Computed values

bare α-Al2O3(1-102), surface Al atom (bonded to 5 O, and to O of the adsorbate; 0.2 Å below the adsorbate-free surface's top heavy atom) beside intact adsorbed MeOH, coverage 0.82 per nm²
functional: r2SCAN on r2SCAN+rVV10 geometries
Bader atomic charge q(Al) in the electronic ground state: 2.51 e
Bader charge of Al with the core hole (hole charge included): 2.96 e